Simulation summary

When COOH* → CO* + OH* on Si-terminated Mo3Si(110) is calculated with harmonic transition-state theory on r2SCAN+rVV10//rev-vdW-DF2 (remark: the same calculation in rev-vdW-DF2 missed its lab check on barriers; the saddle is mainly another motion than the bond's breaking), the log₁₀ of the forward rate constant k_f (s⁻¹) at 200 °C is 6.1, the log₁₀ of the forward rate constant k_f (s⁻¹) at 300 °C is 7.4, the log₁₀ of the forward rate constant k_f (s⁻¹) at 400 °C is 8.3 and the log10 k_b (s⁻¹ per site, unit coverages) at 300 °C is -4.5.

We ran DFT (r2SCAN) on Cd-doped polar orthorhombic HfO2 (Pca2₁) with Cd on 3.12% of cation sites and charge-compensating vacancies on 1.56% of O sites (stress-free, Hf31CdO63 SQS supercell, one configuration) (remark: not checked against measurements) and found that its Hill-averaged bulk modulus is 216 GPa and its G_H is 110 GPa.

We ran rev-vdW-DF2//r2SCAN+rVV10 on the removal of one surface atom as GeCl2(g) on germanium (100) surface, initially bare with p(2×2) buckled dimers, with 6.3 × 10¹⁴ Cl atoms/cm² adsorbed (surface area of 1.28 nm² per cell) (remark: not checked against measurements; an upper bound) and found that its E_removal (easiest site found, any ligands from the surface) is 2.63 eV.

We ran r2SCAN+rVV10 on the reaction [CH3O3S]* + Hf(NMe2)4 → NMe2* + [CH3O3S]Hf(NMe2)3* (Hf(NMe2)4 = tetrakis(dimethylamido)hafnium) at a full inhibitor layer of methanesulfonic acid (bound by MeSO3H → CH3SO3* + ½ H2; 5.7 per nm²), less one molecule per cell, on clean Ru(0001) (A = 1.57 nm² per cell) (remark: not checked against measurements; a chelated product may be lower) and found that its reaction energy from the separated reactants to the adsorbed products is -1.01 eV.

When Mg-doped polar orthorhombic Hf0.5Zr0.5O2 (Pca2₁) with Mg on 3.12% of cation sites and charge-compensating vacancies on 1.56% of O sites ((001) film, -2% epitaxial strain, one Zr16Hf15MgO63 SQS supercell) is calculated with HSE06 on r2SCAN+rVV10 geometries (remark: not checked against measurements), the theoretical electronic band gap (counting any defect levels) is 5.31 eV.

We ran ωB97M-V/SMD//B3LYP-D4 on the Si(NHSiH3)(NH2)2-NHSiH3 + H3PO4 reaction in water (Si–N bond breaking, silicon nitride cluster model) (with 3 extra explicit water molecules and 1 M etchant, via an associative route) (remark: this method missed its lab check; probably overstates the barrier, as another protonated group would leave first; ωB97M-V's Si-N barriers are far below those from measured etch rates) and found that its ΔG‡ component at 25 °C from the electronic energy in vacuum is 96.5 kJ/mol, its continuum solvation contribution to the Gibbs energy of activation at 25 °C is -41.1 kJ/mol, its ΔZPVE term in ΔG‡ (25 °C) is -8.4 kJ/mol, its thermal enthalpy contribution to ΔG‡ at 25 °C is -6.3 kJ/mol and its entropic contribution (−TΔS‡) to the Gibbs free energy of activation at 25 °C is 13.4 kJ/mol.

We ran harmonic transition-state theory on RPBE//rev-vdW-DF2 on the splitting of adsorbed H2 into 2 adsorbed hydrogen atoms on the molybdenum (110) surface carrying 4.5 N(CH3)2 species per square nanometer (in-plane cell area 1.12 nm²) (remark: it may split as it lands; the layer rearranges into a higher form than its reference, and a lower one may exist; no saddle, as the path falls straight to the products) and found that its log₁₀ of the forward rate constant k_f (s⁻¹) at 200 °C is 7.9, its log₁₀ of the forward rate constant k_f (s⁻¹) at 300 °C is 8.2 and its log₁₀ of the forward rate constant k_f (s⁻¹) at 400 °C is 8.5.

We ran a mean-field microkinetic model on RPBE//rev-vdW-DF2 (worse than guessing on published processes) on thermal ALD of IrSi on Si-terminated IrSi(011) (axes b < a < c) from Ir(acac)(CO)2, then SiH4, then H2 (doses: 10 Pa for 2 s then 100 Pa for 10 s then 100 Pa for 10 s, with 5 s purges, acac: acetylacetonate) (remark: this model missed its lab check; growth from the precursor alone may be false; the precursor already loosens a ligand as it lands; the model has no sink for the precursor's carbon, so any that stays limits growth; saturation is unsure, as dense layers rebuild the surface; no growth of IrSi, with solid SiO2 favoured; that may be false, as this functional puts deposition too far uphill) and found that its net areal density of Ir atoms added per cycle at 200 °C is 0.00 atoms/nm² and its net areal density of Si atoms added per cycle at 200 °C is 0.00 atoms/nm².

When a lone Rh adatom on an Bi-doped Rh(111) surface (1/4 of top-layer sites substituted) is calculated with transition-state theory on r2SCAN+rVV10 with PBEsol's prefactor (remark: not checked against measurements; the slab's magnetism may be an artefact; the added element's arrangement is assumed), the hopping rate per path in the easiest direction at 25 °C is 280 s⁻¹, the hopping rate per path in the easiest direction at 100 °C is 23000 s⁻¹, the hopping rate per path in the easiest direction at 250 °C is 3.4e+06 s⁻¹ and the hopping rate per path in the easiest direction at 400 °C is 5.5e+07 s⁻¹.

When the reaction [C4H9S]* + MoCl5 → Cl* + [C4H9S]MoCl4 at a full inhibitor layer of butanethiol (bound by BuSH + OH* → C4H9S* + H2O; 2.7 per nm²) on amorphous TiO2 with 4.1 OH per nm² (1.46 nm² cell, gas at 10 Pa) is calculated with transition-state theory on r2SCAN+rVV10 (remark: not checked against measurements; from a constrained structure, not a true saddle; one patch of a glass that a learned potential made; the adsorbed product is only the whole precursor, with a bridging ligand; the products lie above the transition state; the separated products may be too high; with estimated vibrations), the log10 of the net turnover frequency in s⁻¹ at 250 °C, neglecting competing reactions is 4.1, the log10 of the net turnover frequency in s⁻¹ at 400 °C, neglecting competing reactions is 4.1 and the log10 of the net turnover frequency in s⁻¹ at 550 °C, neglecting competing reactions is 4.0.

When Al-doped polar orthorhombic HfO2 (Pca2₁) with Al on 12.5% of cation sites and charge-compensating vacancies on 3.12% of O sites (zero stress, single Hf28Al4O62 SQS, homogeneous polarization switching via Pbcm, O ions crossing the cation planes) is calculated with r2SCAN+rVV10 (remark: a more distorted form of the stress-free polar phase is lower), the V_TS per cation is 31.52 Å3 and the theoretical electronic band gap (at the transition state) is 3.79 eV.

We ran detailed balance with unit sticking on r2SCAN+rVV10//rev-vdW-DF2 on SiHCl3/HfSi(210) (Si termination, lattice parameters b < c < a) (remark: the same calculation in rev-vdW-DF2 missed its lab check on binding energies; some starts fell apart, so it may be short-lived) and found that its common logarithm of the desorption rate coefficient k_des in s⁻¹ at 200 °C is -1.2, its common logarithm of the desorption rate coefficient k_des in s⁻¹ at 300 °C is 1.8 and its common logarithm of the desorption rate coefficient k_des in s⁻¹ at 400 °C is 4.0.

We ran HSE06 + Boltzmann transport with a constant relaxation time on NbNiTe5 (niobium nickel telluride) in Cmcm (r²SCAN geometry, a < b < c setting) (remark: the same calculation in r2SCAN missed its lab check on Hall coefficients for a constant mean free path; without dispersion, so weakly bound layers or chains may lie too far apart; a component's sign depends on the scattering that is assumed; so anisotropic that a polycrystal's value can lie far from the mean) and found that its weak-field ordinary Hall coefficient at 295 K with the magnetic field along the a axis is -30.4 ×10⁻¹⁰ m³/C, its ordinary low-field Hall coefficient R_H for B ∥ b at 295 K (negative for electrons) is 4.58 ×10⁻¹⁰ m³/C, its low-field ordinary R_H (295 K, H ∥ c) is -3.60 ×10⁻¹⁰ m³/C and its low-field ordinary Hall constant at 295 K, averaged over field directions (positive if hole-like) is -9.79 ×10⁻¹⁰ m³/C.

We ran PBE0-D3(BJ) on the gas-phase reaction BiH2(iBu) → BiH2 + iBu and found that its Bi-C internuclear distance to the outgoing ligand in the undissociated reactant is 2.279 Å, its Σ(Wiberg-Mayer bond orders) to the leaving ligand is 0.94, its k_rel (relaxed force constant) of the bond undergoing dissociation is 163 N/m, its Σq_Bader over the atoms of the leaving ligand, reactant state is -0.25 e and its D_e (frozen fragment geometries) is 239 kJ/mol.

When Zn-doped polar orthorhombic ZrO2 (Pca2₁) with Zn on 3.12% of cation sites and charge-compensating vacancies on 1.56% of O sites ((111) thin film under 0% epitaxial strain, equal biaxial, one Zr31ZnO63 SQS supercell, single-domain, Cartesian 1 along the longest lattice vector of the polar cell, 3 along +P with fluorite as the zero of polarization) is calculated with r2SCAN+rVV10 (remark: not checked against measurements), the stiffness matrix element C11 is 347 GPa, the stiffness matrix element C22 is 369 GPa, the stiffness matrix element C33 is 369 GPa, the stiffness matrix element C23 is 123 GPa, the stiffness matrix element C13 is 105 GPa and the stiffness matrix element C12 is 133 GPa.

When a vacuum-separated ZrO2 (110) slab containing 6 cation planes and constructed from the tetragonal structure (space group P42/nmc) (H2O adsorbed on both surfaces at 2 per 26 Å² each, indexed to lattice parameters 3.6, 3.6 and 5.2 Å) is calculated with r2SCAN+rVV10 (remark: not checked against measurements), the E − E_ref (ref.: bulk monoclinic P21/c with isolated H2O at 0 K) is -1.2 meV per cation and the polymorph energy of the bulk from which the slab was cut, measured from the monoclinic (P21/c) bulk is 60.9 meV per cation.

When the gas-phase reaction HfCl2(OH)2 → HfCl2(OH) + OH is calculated with r2SCAN-D4//PBE0-D3(BJ) (remark: not checked against measurements), the BDE at 298 K is 538.3 kJ/mol.

We ran RPBE on r2SCAN geometries on slip by [001] on (110) in NiAl in Pm-3m (under 2% compressive biaxial strain in the plane) (remark: not checked against measurements) and found that its unstable SFE with out-of-plane relaxation only is 1132 mJ/m².

We ran DFT (r2SCAN) on a Ga atom (bonded to 4 O; 2.94 Å from the defect) at an O vacancy holding one H (charge +1; as H on metal; the missing O was bonded to 1 Ga and 2 Zn; nearest metals Ga at 1.5 Å, Zn at 2.0 Å, Zn at 2.6 Å, Ga at 2.9 Å and Ga at 2.9 Å) in a-InGaZnO4 cooled at a rate of 3 × 10¹² K/s (remark: such values missed their lab check; a learned potential made the glass; includes a lasting rearrangement of the glass) and found that its quadrupole interaction constant C_Q of the ⁷¹Ga nucleus is 19.7 MHz and its asymmetry parameter η of the electric field gradient tensor is 0.82.

When the H–Pd pair (neutral atoms, isolated) (lowest state found, a positive value means Pd is the positive end of the dipole) is calculated with scalar-relativistic r2SCAN, the electric dipole moment μ(r = 0.25 Å) is 0.47 D, the electric dipole moment μ(r = 0.3 Å) is 0.56 D, the electric dipole moment μ(r = 0.35 Å) is 0.63 D, the electric dipole moment μ(r = 0.4 Å) is 0.68 D, the electric dipole moment μ(r = 0.45 Å) is 0.72 D and the electric dipole moment μ(r = 0.5 Å) is 0.74 D.

When TiCl(NH2)2⁻(g) → Ti(NH2)2(g) + Cl⁻(g) is calculated with ωB97M-V//ωB97X-D3(BJ) (remark: not checked against measurements; a ground state's spin is unsure), the dissociation energy (T = 0 K) is 2.01 eV.

When the ligand redistribution Si(CH3)4(g) + Si2H6(g) → SiH(CH3)3(g) + CH3SiH2SiH3(g) is calculated with PBE0-D3(BJ)//ωB97X-D3(BJ) (remark: not checked against measurements), the 298 K reaction enthalpy is 6.3 kJ/mol.

When gaseous Ni(C2H4)(CO) (name: carbonyl(ethylene)nickel) is calculated with r2SCAN-D4//ωB97X-D3(BJ) (remark: not checked against measurements), the vertical first electron affinity is 0.46 eV.

When the Kr–Rb pair (neutral atoms, isolated) (b = 0 trajectory on the lowest electronic state found, as a function of relative translational energy) is calculated with scalar-relativistic CCSD(T) (remark: not checked against measurements), the r_min at 1000 eV is 0.627 Å and the r_min at 3000 eV is 0.4431 Å.

We ran DFT (r2SCAN) on the (33-62) twin boundary in WC-type WC and found that its d_min(C-C) is 2.75 Å, its minimum C-W distance is 2.03 Å and its d_min(W-W) is 2.59 Å.

We ran hybrid DFT (HSE06) on La-doped polar orthorhombic HfO2 (Pca2₁) with La on 18.8% of cation sites and charge-compensating vacancies on 4.69% of O sites (stress-free, Hf26La6O61 SQS supercell, one configuration) (remark: not checked against measurements; the polar phase is strongly distorted) and found that its cell length a is 5.285 Å, its cell parameter b is 5.182 Å and its unit-cell edge c is 5.183 Å.

When Sb replacing Ga in CuAu-ordered Ga0.5Al0.5As (ordered alloy) is calculated with hybrid DFT (HSE06), the zero-phonon transition energy for electron capture by the q = +2 defect is 1.01 eV, the relaxation energy for electron capture in charge state +2 is 0.22 eV, the avg. phonon energy (e⁻ capture at q = +2) is 29 meV, the lower limit on the Huang–Rhys factor for electron capture by a center of charge +2 is 7.7, the classical energy barrier to non-radiative electron capture by the defect in charge state +2 is 0.70 eV and the PL band maximum ħω_max for radiative capture of a CBM electron in charge state +2 is 0.79 eV.

When an O atom (bonded to 1 In and 2 Ga; 3.11 Å from the defect) at an O vacancy holding one H (charge +1; as H on metal; the missing O was bonded to 1 In and 2 Ga; nearest metals Ga at 1.8 Å, In at 2.2 Å, Ga at 2.3 Å, Ga at 3.4 Å and Ga at 3.7 Å) in indium gallium oxide (amorphous, 1 In per 5 Ga) is calculated with DFT (r2SCAN) (remark: not checked against measurements; a learned potential made the glass; without the cell's charged background, about 0.2 eV higher per unit of positive charge; with the core hole its sign may differ), the initial-state ΔBE(O 1s) vs. the O mean in the defect-free film is -0.15 eV and the initial-state O 1s core-level shift (CLS) from the same atom's binding energy in the pristine structure is -0.17 eV.

When a surface Ti atom (bonded to 8 Si, and to N of the adsorbate; 0.2 Å above the adsorbate-free surface's top heavy atom; one of 2 alike) beside intact adsorbed SiH2(NEt2)2 on bare C54-phase TiSi2(001) (θ = 0.64 nm⁻²) is calculated with PBEsol ΔSCF on r2SCAN+rVV10 geometries (remark: its lab check passed, but had no case like this; the thin slab distorts; the surface is metastable, as it has a lower form; partly dissociated, with a bond stretched by over 18%), the Ti 2p3/2 relative binding energy (substrate line set to zero) is 0.72 eV.

We ran PBE0-D3(BJ)/SMD//B3LYP-D4 on acid attack by aqueous H3O⁺ on the silicon nitride model cluster Si(NH2)3-NHSiF3 with hydrolysis of its Si–N bond (with 3 extra explicit water molecules and 1 M etchant, via an associative route) (remark: this method missed its lab check; the vibrations don't confirm a saddle) and found that its Gibbs free energy of the first transition state (Si-O bond formation) relative to the separated reactants at 25 °C is 4.1 kJ/mol.

We ran transition-state theory on rev-vdW-DF2//r2SCAN+rVV10 on tetrakis(dimethylamido)hafnium adsorbed on OH-terminated monoclinic HfO2(-111) (2.3 terminal and 2.3 bridging OH nm⁻²) (A = 1.31 nm² per cell) (remark: not checked against measurements) and found that its Arrhenius E_des for intact molecular desorption at 250 °C is 2.23 eV, its log10 of the molecular desorption rate constant in s⁻¹ at 150 °C is -1.2, its log10 of the molecular desorption rate constant in s⁻¹ at 250 °C is 3.9, its log10 of the molecular desorption rate constant in s⁻¹ at 350 °C is 7.3 and its log10 of the molecular desorption rate constant in s⁻¹ at 450 °C is 9.7.

When a surface Al atom (bonded to 6 Ru and 3 Al, and to Zn of the adsorbate; 0.1 Å below the adsorbate-free surface's top heavy atom; one of 2 alike) beside intact adsorbed ZnEt2 on bare RuAl(110) (coverage 1.00 per nm²) is calculated with RPBE ΔSCF on r2SCAN+rVV10 geometries (remark: its lab check passed, but had no case like this; at best metastable, as a reacted form is lower), the Al 2p3/2 relative binding energy (substrate line set to zero) is -0.02 eV.